With DFT-PBEsol, we obtain for bismuth replacing titanium (Bi_Ti) in HfZrTi₂N₄ (space group P-1, #2) (1/8 substitution) a substitution energy of 8.17 eV.
Calculations on lanthanum replacing strontium (La_Sr) in cubic perovskite SrTiO₃ (1/8 substitution) with SevenNet-0 (machine-learned potential) yield a substitution energy of -1.19 eV.
With rev-vdW-DF2, we obtain for a nitrogen substitutional (N_C) (site 1 of 2) in graphite (C) (space group P6₃/mmc, #194) (1/36 substitution) (remark: doubtful) a substitution energy of 0.69 eV.
Calculations on antimony replacing tin (Sb_Sn) (next to 1 Si and 3 Sn) in ordered Sn₀.₄Si₀.₆ (space group C2/m, #12) (1/12 substitution) with DFT-PBEsol yield a substitution energy of 0.38 eV.
With DFT-PBE, we obtain for aluminum replacing germanium (Al_Ge) in ordered Ge₀.₂Si₀.₈ (space group C2/m, #12) (1/6 substitution) a substitution energy of 0.68 eV.
Calculations on copper replacing magnesium (Cu_Mg) in MgSnAs₂ (space group R3m, #160) (1/7 substitution) with PET-OMAD-S (machine-learned potential) yield a substitution energy of 1.38 eV.
Calculations on Zr substituting for W in NbWCN (space group Pmm2) (under -4.5% of biaxial strain in the (010) plane (on the ordered crystal's own axes), 1 in 8) with DFT-PBEsol yield a substitution energy of -0.51 eV.
Calculations on bismuth replacing selenium (Bi_Se) (site 1 of 4) in ordered Hf₀.₅Zr₀.₅Se₂ (space group P-3m1, #164) (1/24 substitution) with rev-vdW-DF2 yield a substitution energy of 2.60 eV.
Calculations on gallium replacing lithium (Ga_Li) (next to 4 Li, 1 Na and 3 Sc) in NaLi₆Sc (space group R-3m, #166) (1/24 substitution) with DFT (LDA) yield a substitution energy of -1.78 eV.
With r2SCAN+D3(BJ)-ATM, we obtain for gallium replacing titanium (Ga_Ti) in TiSi₂O₆ (space group C2, #5) (1/4 substitution) (remark: doubtful: it includes the strain energy of another functional's geometry) a substitution energy of 6.47 eV.
Calculations on boron replacing carbon (B_C) (site 1 of 5) in 15R-SiC (1/20 substitution) with PET-OMAD-S (machine-learned potential) yield a substitution energy of 2.03 eV.
Calculations on indium replacing zinc (In_Zn) in Y₂PtZn (space group P4/mmm, #123) (1/8 substitution) with PET-OMat-S (machine-learned potential) yield a substitution energy of -0.16 eV.
Calculations on arsenic replacing germanium (As_Ge) (next to 4 Si) in ordered Si₀.₅Ge₀.₅ (space group P-3m1, #164) (1/16 substitution) with DFT (LDA) yield a substitution energy of 0.46 eV.
Calculations on selenium replacing chlorine (Se_Cl) (next to 3 Mo) in WMoP₂Cl₂ (space group P3m1, #156) (1/8 substitution) with PBE+D3(BJ) yield a substitution energy of 0.48 eV.
Calculations on titanium replacing tantalum (Ti_Ta) in TaTe₄ (space group C2/c, #15) (1/6 substitution) with DFT-r2SCAN (remark: doubtful: it includes the strain energy of another functional's geometry) yield a substitution energy of -1.14 eV.
Calculations on lithium replacing zinc (Li_Zn) in sphalerite ZnTe (1/16 substitution) with MACE-MPA-0+D3(BJ) (machine-learned potential) yield a substitution energy of -0.57 eV.